Computed values

We ran PBEsol on r2SCAN geometries on Al_Co in CoSi2 (cobalt disilicide) (#225) (remark: not checked against measurements) and found that its defect formation energy of dissolved Al, chemical potentials fixed by bulk Al and bulk Co is 2.57 eV.

We ran r2SCAN+rVV10 on r2SCAN geometries on Ru interstitial in a-Si3N4 (+3 charge state, Fermi level at the middle of the gap, averaged over supercells using the most stable site in each) (remark: not checked against measurements; a learned potential made the glass; the guest binds to a flaw of the glass in some cells) and found that its E_sol (ref. bulk Ru) is 5.82 eV and its solution energy relative to a free Ru atom is -0.85 eV.

When an extra Cu atom in amorphous Ti42C17N41 (relaxed from the largest voids, mean over sites) is calculated with PBEsol on r2SCAN geometries (remark: not checked against measurements; a learned potential made the glass), the E_sol (ref. bulk Cu) is 0.43 eV.

When H_i in Ag (silver) (#225) (H at its most stable position, relative to H2 gas) is calculated with RPBE on rescaled r2SCAN geometries, the energy of solution ΔE_sol (ZPE not included) is 0.93 eV and the ZPE-corrected solution energy (ZPE from r2SCAN) is 0.88 eV.

When one triplet O2 molecule in SiO2 (amorphous, ordinary density, from bond switching) (lowest-energy interstitial site of one cell, centre 3.25 Å from the nearest pristine host atom, shortest nonbonded contact O···O 3.19 Å) is calculated with rev-vdW-DF2 on r2SCAN+rVV10 geometries (remark: not checked against measurements; the glass is a bond-switching model; the search can miss sites where the gas takes an electron or reacts), the binding energy of the dissolved species in the host (free gas as zero, negative if bound) is -0.26 eV.

When interstitial C in Al3Sc (Pm-3m) (most stable site, C next to 4 Al and 2 Sc, C taken from CH4 with release of H2) is calculated with PBEsol on rescaled r2SCAN geometries (remark: not checked against measurements), the energy of solution ΔE_sol (ZPE not included) is 2.35 eV and the ZPE-corrected solution energy (ZPE from r2SCAN) is 1.81 eV.

When an extra Ca atom in organosilicate glass (SiCOH) with CH2 as a quarter of its bridges (charge 0, mean over cells' lowest sites) is calculated with PBEsol on r2SCAN geometries (remark: not checked against measurements; the glass is a bond-switching model), the E_sol (ref. bulk Ca) is -0.11 eV and the solution energy relative to a free Ca atom is -2.22 eV.

We ran rev-vdW-DF2 on r2SCAN+rVV10 geometries on one H2O molecule in hydrogenated amorphous silicon, with 10% H (modelled as H12Si108) (at one cell's lowest site, centred 2.31 Å from the nearest atom of the undisturbed glass, closest contact H to H 1.94 Å) (remark: not checked against measurements; a learned potential made the glass; for the intact gas, which may also react with the glass) and found that its binding energy of the dissolved species in the host (free gas as zero, negative if bound) is -0.27 eV.